Within revTPSS, hexagonal LaGaSi [#187] is found to have an electronic density of states near the Fermi level (within about 0.2 eV) of 0.253 states/eV per atom and an average vF of 4.573 10⁵ m/s.
Within HSE06+D3(BJ), monoclinic ZrTaS4 [#8] is found to have an electronic density of states near the Fermi level (within about 0.2 eV) of 0.423 states/eV per atom, a shear modulus (VRH average) of 32.39 GPa, a Young's modulus (Voigt–Reuss–Hill average) of 81.59 GPa and a νH of 0.260.
Within rSCAN, orthorhombic WSi2C3 [#44] (under uniaxial strain of +1.5% in the [001] direction, other dimensions fixed) is found to have an electronic density of states near the Fermi level (within about 0.2 eV) of 0.372 states/eV per atom.
TiAuAg2 [I4/mmm] was studied in AM05+SOC, where its electronic density of states near the Fermi level (within about 0.2 eV) equals 0.876 states/eV per atom, its maximum local spin moment equals 0.159 Bohr magnetons and its maximum on-site orbital magnetic moment (absolute value) equals 0.015 Bohr magnetons.